When the Si–C complex (Si_{C}–Cᵢ) in 4H-carborundum (P6₃mc, hexagonal) (4H polytype, charge +1, spin 1/2, on the quasi-cubic site of C, about Cs symmetry, nucleus: Si with 3 C at 1.85 to 1.87 Å and 1 Si at 2.18 Å, 2.93 Å from the atom with the most spin, mean of 2 alike) is calculated with DFT-HSE06 (remark: this charge is never the stable one; the isotropic part lacks core polarization), the principal ²⁹Si hyperfine value (smallest in size) is -49.7 MHz, the principal ²⁹Si hyperfine value (middle in size) is -50.6 MHz and the principal ²⁹Si hyperfine value (largest in size) is -68.5 MHz.
When the Au–Fe complex (Au_{Si}–Feᵢ) in diamond cubic elemental silicon (charge 0, spin 3/2, about Cs symmetry, nucleus: Si with 3 Si at 2.33 to 2.34 Å, 1 Au at 2.42 Å and 1 Fe at 2.91 Å, 2.91 Å from the atom with the most spin) is calculated with DFT-HSE06 (remark: the isotropic part lacks core polarization), the principal ²⁹Si hyperfine value (smallest in size) is -16.3 MHz, the principal ²⁹Si hyperfine value (middle in size) is -17.8 MHz and the principal ²⁹Si hyperfine value (largest in size) is -20.6 MHz.
When La on Hf's site next to a vacancy of O in HfSiO4 (I41/amd) (charge 0, spin 1/2, about Cs symmetry, nucleus: Si with 3 O at 1.61 to 1.62 Å, with the most spin) is calculated with DFT-HSE06 (remark: this charge is never the stable one; the isotropic part lacks core polarization), the principal ²⁹Si hyperfine value (smallest in size) is -499 MHz, the principal ²⁹Si hyperfine value (middle in size) is -500 MHz and the principal ²⁹Si hyperfine value (largest in size) is -631 MHz.